Within r²SCAN ΔSCF on r²SCAN+rVV10 geometries, an N atom (bonded to H and 2 C, and to Si of the surface) of intact adsorbed HNMe2 on Si(100)-(2×1):F with F–Si–Si–F dimers (coverage 0.85 per nm²) is found to have a N 1s BE (vs. E_vac of the adsorbate-free surface, one-point calibration to experiment) of 406.40 eV.